Calculated properties

monoclinic Cs2AgCoI5Cl [Cm] | hybrid DFT (HSE06) | calculated E_gap: 1.62 eV
Ca2NiCu [R3m], (11-20) surface, 6.1 Å film | DFT (PBEsol) | calculated E_gap: 0.00 eV